crystal  symmetry  case  functional  remark  result
NiRh₃Mg₄  #166  Mg-site Ca (Ca_Mg) (next to 3 Ni and 5 Rh), 1 in 16  GGA-PBEsol  -  density of electronic states g(E) within roughly 0.4 eV on either side of the Fermi level 0.631 states/eV per atom
Ti2NbVSi4  Pmmm  Pb substituting for Ti (next to 4 Nb and 8 Si), 25% Pb  r2SCAN meta-GGA  -  density of electronic states g(E) within roughly 0.4 eV on either side of the Fermi level 0.526 states/eV per atom
Ru2Al3  I4/mmm  Pb substituting for Ru, 1 in 18  r2SCAN meta-GGA  -  density of electronic states g(E) within roughly 0.4 eV on either side of the Fermi level 0.224 states/eV per atom
MnScLi₂S₄  #10  -  r2SCAN+rVV10  -  density of electronic states g(E) within roughly 0.4 eV on either side of the Fermi level 0.201 states/eV per atom; spin polarization near EF 99.56 %; maximum spin magnetic moment on a single atom 3.919 Bohr magnetons
AuRhMg₂  #123  neutral Mg-on-Rh antisite defect (Mg_Rh), 32-atom cell  r2SCAN meta-GGA  -  density of electronic states g(E) within roughly 0.4 eV on either side of the Fermi level 0.291 states/eV per atom
fluorite-type Sn₂Pt  -  Pt-site Pb (Pb_Pt), 1 in 8  r2SCAN meta-GGA  doubtful  density of electronic states g(E) within roughly 0.4 eV on either side of the Fermi level 0.474 states/eV per atom
Ta4NiAl  P4/mcc  Ge substituting for Al, 1 in 4  HSE06 hybrid DFT  -  density of electronic states g(E) within roughly 0.4 eV on either side of the Fermi level 0.480 states/eV per atom
Sc3Rh2In4  P-6  -  DFT-LDA  -  density of electronic states g(E) within roughly 0.4 eV on either side of the Fermi level 0.572 states/eV per atom
Al₂Cu₃Y  #191  neutral interstitial Y (Yᵢ), 54-atom cell  HSE06 hybrid DFT  -  density of electronic states g(E) within roughly 0.4 eV on either side of the Fermi level 0.365 states/eV per atom
CrMoWC₃  #156  neutral missing Mo atom (v_Mo), 24-atom cell  HSE06 hybrid DFT  doubtful: the average over energy may be far from the value at the Fermi level itself, and can even change the other way  density of electronic states g(E) within roughly 0.4 eV on either side of the Fermi level 0.196 states/eV per atom
WSTe  #216  S-site As (As_S), 1 in 16  HSE06 hybrid DFT  doubtful: the cells may differ in a second way, such as a distortion that only some of them made, so their differences needn't come from the stated change  density of electronic states g(E) within roughly 0.4 eV on either side of the Fermi level 0.379 states/eV per atom
TaSiTe  #129  Te-site I (I_Te), 1 in 8  HSE06 hybrid DFT  -  density of electronic states g(E) within roughly 0.4 eV on either side of the Fermi level 0.379 states/eV per atom
ScTe₃  #11  -  r2SCAN+rVV10  doubtful  density of electronic states g(E) within roughly 0.4 eV on either side of the Fermi level 0.241 states/eV per atom
Zn₄CuHf₅  #123  neutral missing Zn atom (v_Zn) (site 1 of 2), 40-atom cell  BEEF-vdW  -  density of electronic states g(E) within roughly 0.4 eV on either side of the Fermi level 0.770 states/eV per atom
Nb24Al27Co  R-3m  -  r2SCAN meta-GGA  -  density of electronic states g(E) within roughly 0.4 eV on either side of the Fermi level 0.540 states/eV per atom
Sc₄CSe₃  #65  -  HSE06 hybrid DFT  -  density of electronic states g(E) within roughly 0.4 eV on either side of the Fermi level 0.274 states/eV per atom
Cu₂YO₄  #15  O-site As (As_O), 1 in 16  HSE06 hybrid DFT  -  density of electronic states g(E) within roughly 0.4 eV on either side of the Fermi level 0.000 states/eV per atom; total magnetic moment per cell 5 Bohr magnetons; maximum spin magnetic moment on a single atom 0.716 Bohr magnetons
Ag2CuSbS4  I-42m  -  mBEEF  -  density of electronic states g(E) within roughly 0.4 eV on either side of the Fermi level 0.179 states/eV per atom
Pt₃TaCa₂Si₄  #115  -  HSE06 hybrid DFT  -  density of electronic states g(E) within roughly 0.4 eV on either side of the Fermi level 0.307 states/eV per atom
Mo₂Ti₂C₃  #166  neutral missing Ti atom (v_Ti), 28-atom cell  r2SCAN meta-GGA  -  density of electronic states g(E) within roughly 0.4 eV on either side of the Fermi level 0.318 states/eV per atom
Pd₃Ti₂Te₈Se₂  #156  neutral Te-on-Pd antisite defect (Te_Pd) (site 3 of 3), 45-atom cell  r2SCAN+rVV10+SOC  -  density of electronic states g(E) within roughly 0.4 eV on either side of the Fermi level 0.529 states/eV per atom
MoZrN₂  #148  neutral missing Mo atom (v_Mo) (site 1 of 2), 48-atom cell  WC  -  density of electronic states g(E) within roughly 0.4 eV on either side of the Fermi level 0.333 states/eV per atom
AlYGe  #139  Al-site Cd (Cd_Al), 1 in 10  r2SCAN meta-GGA  -  density of electronic states g(E) within roughly 0.4 eV on either side of the Fermi level 0.374 states/eV per atom
Pd5InGe  P4/mmm  neutral Ge vacancy, 28-atom cell  HSEsol  -  density of electronic states g(E) within roughly 0.4 eV on either side of the Fermi level 0.315 states/eV per atom
Mo₄Ta  #139  Mo-site W (W_Mo) (8-fold site), 1 in 20  r2SCAN+rVV10  -  density of electronic states g(E) within roughly 0.4 eV on either side of the Fermi level 0.435 states/eV per atom
Al₂PdPt₂Zr₃Mg  #8  -  TM  -  density of electronic states g(E) within roughly 0.4 eV on either side of the Fermi level 0.575 states/eV per atom
Pt₂Ge  #157  Pt-site Pb (Pb_Pt) (11-fold site), 1 in 18  HSE12s  -  density of electronic states g(E) within roughly 0.4 eV on either side of the Fermi level 0.173 states/eV per atom
full-Heusler Co₂MnGe  -  Mn-site As (As_Mn), 12.5% As  GGA-PBEsol  -  density of electronic states g(E) within roughly 0.4 eV on either side of the Fermi level 0.419 states/eV per atom; spin polarization near EF 42.32 %; total magnetic moment per cell 38 Bohr magnetons; maximum spin magnetic moment on a single atom 3.090 Bohr magnetons
Sn₂Ru₂LaCa  #99  Sn-site Ga (Ga_Sn) (site 2 of 2), 1 in 8  GGA-PBEsol  -  density of electronic states g(E) within roughly 0.4 eV on either side of the Fermi level 0.566 states/eV per atom
FeTiP  #189  P-site S (S_P) (next to 3 Fe and 6 Ti), 1 in 9  r2SCAN meta-GGA  -  density of electronic states g(E) within roughly 0.4 eV on either side of the Fermi level 0.651 states/eV per atom
Zn₄Pd₂Y  #136  neutral missing Pd atom (v_Pd), 28-atom cell  HSE06 hybrid DFT  -  density of electronic states g(E) within roughly 0.4 eV on either side of the Fermi level 0.322 states/eV per atom
CoHfSi  #62  Hf-site W (W_Hf), 1 in 8  MS-PBEl  -  density of electronic states g(E) within roughly 0.4 eV on either side of the Fermi level 0.586 states/eV per atom